DFT results

According to ωB97M-V/SMD//B3LYP-D4, HF-induced Si–Cl bond rupture in SiCl(OH)₂-Cl in aqueous media (3 further explicit waters, etchant at 1 mol/L, associative path) (remark: this method missed its lab check) has a gas-phase electronic energy component of the Gibbs free energy of activation at 25 °C of 6.4 kJ/mol, an implicit solvation contribution to the free energy barrier at 25 °C of -16.5 kJ/mol, a ZPE correction to the activation free energy at 25 °C of 4.8 kJ/mol, a thermal enthalpy contribution to the Gibbs free energy of activation at 25 °C of -0.4 kJ/mol and a ΔG‡ − ΔH‡ at 25 °C (entropic term, −TΔS‡) of 50.3 kJ/mol.

According to r2SCAN+rVV10, the etch step *NbBr + *Br → NbBr2(g) (the Nb is an adatom, and takes Br from the terrace) on Nb(110) with 3.3 Br per nm² on its terrace (1.23 nm² cell) (remark: not checked against measurements) has a reaction energy with the adsorbed products as the final state of -0.13 eV.

According to rev-vdW-DF2, cyclo[C(CHC)CCHCHCCH(O)]* on Ru(10-15) (remark: this method missed its lab check) has an E_form (ref. CH₄(g), H₂O(g), H₂(g)) of 8.03 eV.

At the rev-vdW-DF2 level, HCO on Rh(111) with 6.0 preadsorbed Cl atoms per nm² (1.01 nm² cell) (remark: this method missed its lab check on clean surfaces) shows an E_form (ref. CH₄(g), H₂O(g), H₂(g)) of 1.49 eV.